We ran r²SCAN on B diffusion in bulk fcc Cu (remark: this method missed its lab check) and found that its excess energy of B on a substitutional site over the most favorable B configuration there is 0.14 eV and its energy penalty for interstitial occupancy by B relative to its most stable state there is 0.00 eV.